Simulation summary

Q: What does DD-PBE0 on HSE06 geometries give for a pair made of a F-for-O substitution and a N-for-O substitution (F_O–N_O) in alpha-alumina (R-3c) (charge -1, spin 1/2, about C1 symmetry, nucleus: N with 4 Al at 1.83 to 1.90 Å, part of the defect, 3.24 Å from the atom with the most spin) (remark: this charge is never the stable one)?
A: The isotropic ¹⁴N hyperfine coupling a is 11.9 MHz, the axial ¹⁴N hyperfine coupling b (A∥ = a + 2b) is 0.80 MHz, the quadrupole coupling eQVzz/h of ¹⁴N is -0.66 MHz and the net spin on the atom (in its Voronoi cell) is 0.023 electrons.

Task: estimate the PBEsol on HSE06 geometries result for a pair made of a N-for-O substitution and a Na-for-Zn substitution (N_O–Na_Zn) in wurtzite zinc oxide (P6_3mc) (charge +2, spin 1, about C1 symmetry, nucleus: N with 1 O at 1.25 Å, 2 Zn at 2.08 to 2.10 Å and 1 Na at 2.77 Å, part of the defect and with the most spin).
Answer: isotropic ¹⁴N hyperfine coupling a 12.9 MHz, axial ¹⁴N hyperfine coupling b (A∥ = a + 2b) -14.8 MHz, quadrupole coupling eQVzz/h of ¹⁴N 2.03 MHz and net spin on the atom (in its Voronoi cell) 1.063 electrons